Computed values

Task: estimate the LAK result for Re replacing Cd (ReCd) in chalcopyrite CdP₂Sn (I4̄2d, no. 122) (on 1 of 10 sublattice sites) (remark: doubtful: the moment doesn't fit the electron count, so bands are partly filled on this k-mesh).
Answer: cell spin magnetic moment 0.500 μB and maximum spin magnetic moment on a single atom 0.219 μB

Q: What does LAK give for Ga substituting for Zn in BeZnS2 (I-42d) (1 in 8) (remark: doubtful)?
A: The cell spin magnetic moment is 0.111 μB and the maximum spin magnetic moment on a single atom is 0.041 μB.

Task: estimate the r²SCAN+rVV10 result for Cd substituting for Mn in MnZn2WO6 (R3) (1 in 4) (remark: not the ground state).
Answer: cell spin magnetic moment 15 μB and maximum spin magnetic moment on a single atom 4.259 μB

Task: estimate the TASK result for the neutral Pd vacancy (VPd) in orthorhombic Br₄KPdRb (Pmmm, no. 47) (calculated in a cell of 28 atoms).
Answer: cell spin magnetic moment 2 μB and maximum spin magnetic moment on a single atom 0.371 μB

Q: What does HSE06 hybrid DFT give for neutral Cu on the Hf site (CuHf) in orthorhombic CuHfInSe₃ (Cmcm, no. 63) (calculated in a cell of 36 atoms) (remark: doubtful)?
A: The cell spin magnetic moment is 0.494 μB and the maximum spin magnetic moment on a single atom is 0.048 μB.

Task: estimate the TM result for Ir substituting for Fe in Fe (Fm-3m) (1 in 27) (remark: doubtful: the cells may be in different spin or electronic states, so their differences needn't come from the stated change).
Answer: cell spin magnetic moment 26.07 μB

Task: estimate the WC result for P replacing O (PO) (4-fold site) in orthorhombic CaO₃Ti (Imma, no. 74) (on 1 of 24 sublattice sites).
Answer: cell spin magnetic moment 1 μB and maximum spin magnetic moment on a single atom 0.523 μB

Q: What does r2SCAN meta-GGA give for Ge replacing Sc (GeSc) (site 1 of 2) in rhombohedral O₆ScY₃ (R3̄, no. 148) (on 1 of 4 sublattice sites)?
A: The cell spin magnetic moment is 1 μB and the maximum spin magnetic moment on a single atom is 0.281 μB.

Task: estimate the r²SCAN+D3(BJ) result for a neutral Rb vacancy (site 3 of 3) in Rb3KAu2Sb2 (Pm) (32-atom cell).
Answer: cell spin magnetic moment 1 μB and maximum spin magnetic moment on a single atom 0.072 μB

Task: estimate the DFT-LDA result for Cd replacing Cr (CdCr) (site 1 of 4) in monoclinic Cr₃KS₅ (C2/m, no. 12) (on 1 of 12 sublattice sites) (remark: not the ground state).
Answer: cell spin magnetic moment 32 μB and maximum spin magnetic moment on a single atom 3.269 μB

Task: estimate the rev-vdW-DF2 result for Be replacing N (BeN) in orthorhombic CN (Pnnm, no. 58) (dopant: Be, 6.25%) (remark: doubtful: the moment doesn't fit the electron count, so bands are partly filled on this k-mesh).
Answer: cell spin magnetic moment 0.868 μB and maximum spin magnetic moment on a single atom 0.178 μB

Task: estimate the DFT (PBEsol) result for Si replacing Bi (SiBi) (site 2 of 2) in orthorhombic Bi₂O₅Sr₂ (Pnma, no. 62) (on 1 of 8 sublattice sites) (remark: doubtful).
Answer: cell spin magnetic moment 0.333 μB and maximum spin magnetic moment on a single atom 0.021 μB

Q: What does BEEF-vdW give for Se replacing Br (SeBr) (site 1 of 4) in orthorhombic Br₄CsTl (P2₁2₁2₁, no. 19) (dopant: Se, 6.25%) (remark: doubtful)?
A: The cell spin magnetic moment is 0.334 μB and the maximum spin magnetic moment on a single atom is 0.149 μB.

Q: What does mBEEF give for Re replacing Cu (ReCu) in CuMoO₄-III (on 1 of 4 sublattice sites) (remark: not the ground state)?
A: The cell spin magnetic moment is 4 μB and the maximum spin magnetic moment on a single atom is 2.094 μB.

Task: estimate the HSE06 hybrid DFT result for the neutral P vacancy (VP) in monoclinic AgKPRb (P2₁/m, no. 11) (calculated in a cell of 32 atoms) (remark: doubtful).
Answer: cell spin magnetic moment 0.250 μB and maximum spin magnetic moment on a single atom 0.010 μB

Task: estimate the r2SCAN meta-GGA result for Sn replacing Nb (Sn_Nb) (site 1 of 2) in trigonal N₇Nb₂Ta₃V₂ (P3m1, no. 156) (dopant: Sn, 12.5%) (remark: doubtful).
Answer: cell spin magnetic moment 0.250 μB and maximum spin magnetic moment on a single atom 0.038 μB